First-principles data

1. α-quartz SiO2(10-10) with 7.6 vicinal silanols per nm², recoil ejection of H from the surface, kick along the outward normal to the H atom, which has 1 H-O bond to the surface and is outermost, 1.31 nm² cell at 0 K: r2SCAN length of its H-O bond to the surface (before the kick) 0.98 Å, Bader charge of the kicked H (before the kick) 0.71 e, mean Bader charge of the O bonded to it (before the kick) -1.51 e